Computed values

1. o-HfO$_2$ [Pca2$_1$, no. 29], $\mathrm{C_{O}}$–$\mathrm{Mg_{Hf}}$ center, charge +1, spin 1/2, on the O site with 3 Hf at a mean 2.10 Å, about C1 symmetry, nucleus: Hf with 6 O at 2.10 to 2.26 Å and 1 C at 2.26 Å, 2.26 Å from the atom with the most spin: r2SCAN on HSE06 geometries (remark: the electron may be partly the host's own; the isotropic part lacks core polarization) ¹⁷⁷Hf isotropic hyperfine parameter a$_{iso}$ -17.0 MHz, axial part (A∥ − A$_{iso}$)/2 of the ¹⁷⁷Hf hyperfine tensor 4.36 MHz